Computed values

| formula | system | method | remark | result |
|---|---|---|---|---|
| V_O + N near the interface of a-Al₂O₃ on a-InGaZnO₄ | 1.5 Å from interface 1 on the amorphous InGaZnO₄ side | r²SCAN | one site in one model; the glass itself may hold the carrier; a nearby site is lower; a lower state of another sort isn't counted; the same calculation in HSE06 missed its lab check | defect level (+3/+2) above E_V of a-InGaZnO₄ 0.58 eV |
| Al on Ga's site with added F near the interface of amorphous SiO2 on amorphous InGaZnO4 (model 2) | 2.3 Å into the amorphous InGaZnO4 from interface 1 | HISS | one site in one model; the passivant doesn't stay bonded at the defect; includes a wider rearrangement of the stack; its depth differs with its charge; the same calculation in HSE06 missed its lab check | defect level (+1/-1) above E_V of a-InGaZnO₄ 1.62 eV |